Calculations on Fe₃Pd₂Ni [C2/m, No. 12] (P = 9 GPa) with PBEsol+DMFT yield a max. long-lived d moment (PM state) of 2.426 Bohr magnetons and a max. instantaneous d moment of 2.696 Bohr magnetons.